DFT results

When tetragonal BaZnGe (#109) is calculated with r²SCAN, the density ρ is 5.59 g cm⁻³, the signed distance to the hull of all other phases (positive above) is 82 meV atom⁻¹, the atomisation energy per atom is 2.98 eV per atom and the electronic density of states at the Fermi level N(EF) is 0.16 per eV per atom. We ran r²SCAN on orthorhombic PrMg₆Pt₃ (#38) and found that its density ρ is 6.85 g cm⁻³ and its electronic density of states at the Fermi level N(EF) is 0.43 per eV per atom. When YBiSe3 (R3m) is calculated with r²SCAN+rVV10, the density ρ is 6.22 g cm⁻³ and the atomisation energy per atom is 4.28 eV per atom. We ran r²SCAN on trigonal UPdAsH (#156) and found that its density ρ is 10.91 g cm⁻³, its atomisation energy per atom is 4.43 eV per atom and its electronic density of states at the Fermi level N(EF) is 0.653 per eV per atom. When monoclinic MnH₂CPO₆ (#12) is calculated with r²SCAN+U, the density ρ is 2.81 g cm⁻³ and the signed distance to the hull of all other phases (positive above) is 25 meV atom⁻¹. We ran r²SCAN+rVV10 on tetragonal NaHg₂AsBr₂ (#122) and found that its density ρ is 5.89 g cm⁻³ and its atomisation energy per atom is 2.16 eV per atom. Measurements on Li2CoGeS4 (orthorhombic) find a density of 2.872 g/cm³ (calculated from X-ray cell). When monoclinic Li₂CoGeS₄ (#7) is calculated with r²SCAN, the density ρ is 2.86 g cm⁻³, the signed distance to the hull of all other phases (positive above) is -8 meV atom⁻¹ and the atomisation energy per atom is 3.86 eV per atom. When hexagonal HfPtSi (#189) is calculated with r²SCAN, the density ρ is 13.82 g cm⁻³, the signed distance to the hull of all other phases (positive above) is 59 meV atom⁻¹, the atomisation energy per atom is 6.67 eV per atom and the electronic density of states at the Fermi level N(EF) is 0.32 per eV per atom. When hexagonal CaCo₂ (#194) is calculated with r²SCAN, the density ρ is 5.54 g cm⁻³, the signed distance to the hull of all other phases (positive above) is 188 meV atom⁻¹, the atomisation energy per atom is 3.66 eV per atom and the electronic density of states at the Fermi level N(EF) is 0.73 per eV per atom. We ran r²SCAN+D4 on triclinic LiOH·2H₂O (#1) and found that its density ρ is 1.57 g cm⁻³ and its signed distance to the hull of all other phases (positive above) is 31 meV atom⁻¹. When Ta2Nb2B3C (Cmcm) is calculated with PBE, the density ρ is 10.73 g cm⁻³, the signed distance to the hull of all other phases (positive above) is 19 meV atom⁻¹, the atomisation energy per atom is 7.85 eV per atom and the electronic density of states at the Fermi level N(EF) is 0.36 per eV per atom. When Rb2CoPdCl6 (P4/mmm) is calculated with r²SCAN+U+rVV10, the density ρ is 3.83 g cm⁻³ and the signed distance to the hull of all other phases (positive above) is 12 meV atom⁻¹.